First-principles data

Compound, Symmetry, Functional, Bulk modulus [GPa], measured
In2B5N6P, R3m, PBEsol, 210, -
Zr2Mo2C3, R-3m, PET-OMat-S (machine-learned potential), 226, -
AlAsO4, Cmmm, PBEsol, 223, "AlAsO4 (trigonal, P3121): bulk modulus 36 GPa"
BeZn3SeTe3, Amm2, PBEsol, 56, -